Computed values

- CoSi [P2_13], isolated 1.86 nm thick (110) slab, 36-atomic-layer slab, Si-terminated on both sides, each cut 0.58 Å above the next Co/Si layer: PBEsol on rescaled r²SCAN geometries (remark: not checked against measurements) excess energy over the bulk crystal (0 K) 0.170 eV/atom, excess energy per nominal surface area (0 K) 2.40 J/m²